Computed values

Crystal; Symmetry; System; Method; Remark; Voronoi spin population of the atom [electrons]
α-quartz SiO2; -; phosphorus–boron complex (P_Si–B_Si), charge -1, spin 1/2, about C1 symmetry, nucleus: P with 4 O at 1.60 to 1.75 Å, part of the defect and with the most spin; DD-PBE0 on HSE06 geometries; this charge is never the stable one; 0.524
diamond cubic Si; Fd-3m; C on Si's site next to interstitial H, charge 0, spin 1/2, about C3v symmetry, nucleus: Si with 4 Si at 2.34 to 2.36 Å, 3.55 Å from the atom with the most spin, mean of 3 alike; DD-PBE0 on HSE06 geometries; -; 0.032
4H-SiC; -; cobalt interstitial (Co_i), 4H polytype, charge +1, spin 1, about C3v symmetry, nucleus: Co with 6 C at 2.12 to 2.29 Å and 6 Si at 2.12 to 2.53 Å, part of the defect and with the most spin; PBEsol on HSE06 geometries; -; 1.433
beta-Si3N4; P63/m; P on Si's site next to P on Si's site, charge +1, spin 1/2, about C1 symmetry, nucleus: P with 4 N at 1.68 to 2.08 Å, part of the defect and with the most spin; r2SCAN on HSE06 geometries; this charge is never the stable one; 0.442
monoclinic HfO2; P21/c; silicon–carbon complex (Si_Hf–C_O), charge +3, spin 1/2, on the O site with 3 Hf at a mean 2.08 Å, about C1 symmetry, nucleus: Hf with 7 O at 2.04 to 2.42 Å, 3.2 Å from the atom with the most spin; r2SCAN on HSE06 geometries; -; 0.015
baddeleyite (ZrO2); -; zirconium self-interstitial (Zr_i), charge +3, spin 1/2, about C1 symmetry, nucleus: Zr with 7 O at 2.03 to 2.38 Å and 1 Zr at 2.57 Å, part of the defect and with the most spin; PBEsol on HSE06 geometries; -; 0.326